Calculated properties

Calculations on Nb₃Ni₂Si₃Ge (space group Cm, No. 8) with r2SCAN meta-GGA yield a first-shell ⟨d⟩ at the Nb site of 2.837 angstrom.
With DFT (PBEsol), we obtain for BaNb3O8 (space group P21/m) a first-shell ⟨d⟩ at the Nb site of 1.862 angstrom.
With r2SCAN meta-GGA, we obtain for Nb₃CoBi (space group P2₁/m, No. 11) a first-shell ⟨d⟩ at the Nb site of 2.819 angstrom.